Simulation summary

Q: What does PBEsol on HSE06 geometries give for the Au–Se complex (Au_Si–Se_Si) in Si (+2 charge state, S = 1/2, symmetry close to Cs)?
A: The sum of Au atomic spin populations is 0.14 electrons, the sum of Se atomic spin populations is 0.01 electrons and the sum of Si atomic spin populations is 0.85 electrons.